{"compound": "elementary step SiH3CH3* → SiH2CH3* + H* on CoSi(100) (Co/Si termination, Si precoverage 13.7 nm⁻²)", "system": "slab cell with a surface area of 1.17 nm²", "method": "RPBE//rev-vdW-DF2", "reverse activation barrier from the separately adsorbed products [eV]": 1.98, "energy of the transition state relative to the gas-phase reactant [eV]": 0.94}